Computed values

Q: What does PBEsol at r²SCAN's lattice give for Al on La's site next to Hf on La's site in hexagonal La2O3 (P-3m1) (charge -1, C1 symmetry)?
A: The average Al–O bond length over 4 bonds to the defect Al is 1.806 Å.